DFT results

1. ZnIn2SnSb4 [#121]: r²SCAN+rVV10 percent change of axes for 1 percent of volume (a) 0.34, percent change of axes for 1 percent of volume (c) 0.32
2. Pr3Al4Si6 [#164]: r2SCAN meta-GGA percent change of axes for 1 percent of volume (a) 0.33, percent change of axes for 1 percent of volume (c) 0.35
3. Re3P4 [C2/m]: r2SCAN meta-GGA percent change of axes for 1 percent of volume (a) 0.31, percent change of axes for 1 percent of volume (b) 0.41, percent change of axes for 1 percent of volume (c) 0.28
4. NaSc(BH4)4 [#63]: r2SCAN meta-GGA percent change of axes for 1 percent of volume (a) 0.19, percent change of axes for 1 percent of volume (b) 0.35, percent change of axes for 1 percent of volume (c) 0.46
5. ThMn12-type TiBe12: r2SCAN meta-GGA percent change of axes for 1 percent of volume (a) 0.32, percent change of axes for 1 percent of volume (c) 0.35
6. Ir3Si4 [Pnma]: r2SCAN meta-GGA percent change of axes for 1 percent of volume (a) 0.30, percent change of axes for 1 percent of volume (b) 0.35, percent change of axes for 1 percent of volume (c) 0.36
7. orthorhombic Ba2SiO4: r2SCAN meta-GGA percent change of axes for 1 percent of volume (a) 0.22, percent change of axes for 1 percent of volume (b) 0.36, percent change of axes for 1 percent of volume (c) 0.42
8. monoclinic Sr2CoWO6: r²SCAN+U percent change of axes for 1 percent of volume (a) 0.30, percent change of axes for 1 percent of volume (b) 0.36, percent change of axes for 1 percent of volume (c) 0.32